According to r2SCAN ΔSCF, a Sb-on-B substitution (SbB) in cubic AsB (charge 0, atom: As with 3 B at 2.03 to 2.05 Å and 1 Sb at 2.51 Å, 2.5 Å from the defect) (remark: such values missed their lab check) has an initial-state component of the arsenic 3d XPS chemical shift, referenced to the defect-free host of 0.21 eV.